Simulation summary

GGA-PBE gives C_i[0] in rock-salt scandium mononitride (54-atom simulation cell) (remark: doubtful: the moment doesn't fit the electron count, so bands are partly filled on this k-mesh) a total spin magnetic moment of the cell of 0.547 Bohr magnetons and a highest spin magnetic moment among all atomic sites of 0.024 Bohr magnetons.

SevenNet-l3i5 (machine-learned potential) predicts that Se substituting for N (next to 1 Al and 3 In) in InAlN2 (R3m) (1 in 14) has a substitutional energy of 1.87 eV.

HSE06@PBE gives monoclinic Ga5AlP3N3 (Cm, monoclinic) a calculated energy gap of 0.95 eV.

HSE06@PBE predicts that monoclinic HZO(010) (P2_1/c, monoclinic) (t_film = 9.7 Å) has a calculated min. direct gap of 6.057 eV.

GGA-PBEsol gives Cd_i[0] in rhombohedral CdZnGe2O6 (R3, rhombohedral) (40-atom simulation cell) a calculated largest energy gap near the Fermi level of 1.284 eV and a calculated ε(lowest unoccupied) − ε(highest occupied) of 0.594 eV.

GGA-PBE predicts that orthorhombic MnIrSi (Pnma, orthorhombic) has a density of states within about 0.4 eV of the Fermi energy of 0.493 states/eV per atom, a spin polarization near the Fermi level of -14.95 % and a highest spin magnetic moment among all atomic sites of 3.372 Bohr magnetons. Experimentally, it has an ordered moment of 3.8 μB (for Mn, non-collinear cycloidal magnetic structure, neutron scattering).

optB88-vdW gives cubic Al3InN4 (P-43m, cubic) a compression modulus of 167 GPa.

r2SCAN+D4 predicts that wurtzite mercuric sulfide (remark: doubtful: it includes the strain energy of another functional's geometry) has a formation energy from the elements of -0.23 eV atom⁻¹. Measurements on HgS (P3121) find a formation enthalpy of -58.2 kJ/mol, or -0.302 eV/atom (298 K, red form).

DFT-LDA predicts that a thin film exposing the (0001) face of Ti3Pb (t ≈ 10 Å, outermost Pb atoms replaced with Sn) (remark: doubtful) has a work function φ of 4.48 eV.

PW91 gives C_i[0] in tetragonal Be12Pt (I4/mmm, tetragonal) (Pt-rich limit, 52-atom supercell) (remark: doubtful: it includes the strain energy of another functional's geometry) a ΔE_f of 3.05 eV.

HSE06@PBE predicts that trigonal MgCdTe2(11-20) (P3m1, trigonal) (t_film = 9.3 Å) has a calculated energy gap of 2.67 eV.

GGA-PBE predicts that D019 Ti3Sn(0001) (P6_3/mmc, hexagonal) (t_film = 4.8 Å) has a work function φ of 4.23 eV.

GGA-PBEsol gives a two-dimensional (2D) nanosheet of aluminium phosphide a mean 2D Young's modulus of 56.56 N/m.

GGA-PBE gives Na_Zr in trigonal HfZrTiN3 (P3m1, trigonal) (on 1 of 4 sublattice sites) a density of states within about 0.4 eV of the Fermi energy of 0.332 states/eV per atom.

RPBE gives a thin film exposing the (100) face of Ni2GeSi (roughly 9 angstroms thick) a density of states within about 0.2 eV of the Fermi energy of 0.373 states/eV per atom.

GGA-PBEsol predicts that B_i[0] in hexagonal Pd6AlBBi (P-6, hexagonal) (27-atom simulation cell) has a density of states within about 0.4 eV of the Fermi energy of 0.277 states/eV per atom.

PBE+D3(BJ) gives a two-dimensional (2D) nanosheet of rhombohedral BiSbTe2Se (R3m, rhombohedral) (thickness of 2 layers) a cleavage energy of 0.49 J m⁻².

GGA-PBE gives Ag substituting for Mg in MgCdSn2O6 (R3) (1 in 4) a calculated largest energy gap near the Fermi level of 0.546 eV and a calculated ε(lowest unoccupied) − ε(highest occupied) of 0.000 eV.

PBE+D3(BJ) predicts that rutile stannic oxide(100) (P4_2/mnm, tetragonal) (t_film = 9.6 Å) has a calculated min. direct gap of 1.456 eV. Measurements on bulk SnO2 (P42/mnm) find a band gap of 3.5 eV (approximate).

vdW-DF-C09 gives monoclinic ZrTiSi4(001) (P2/c, monoclinic) (t_film = 8.5 Å) (remark: doubtful: it includes the strain energy of another functional's geometry) a surface energy of 2.49 J m⁻².

PET-OMat-S+D3(BJ) (machine-learned potential) predicts that monoclinic Y2GaAlN4(010) (Cm, monoclinic) (t_film = 7.0 Å) has a surface energy of 1.07 J m⁻².

LAK gives Vac_V[0] in rhombohedral VCoNiSi3 (R3m, rhombohedral) (24 atoms per supercell, pure elements as reference) (remark: doubtful: it includes the strain energy of another functional's geometry) a ΔE_f of 2.51 eV.

r²SCAN predicts that Hf_Ta in bcc tantalum metal (with 1.85% hafnium) has a density of states within about 0.4 eV of the Fermi energy of 1.282 states/eV per atom.

GGA-PBEsol gives trigonal Si2GeSn(11-20) (P3m1, trigonal) (8.1 Å film with H-terminated surfaces) a nucleus-to-nucleus film thickness excluding hydrogen atoms of 6.305 Å and a minimum interatomic distance excluding H atoms of 2.358 Å.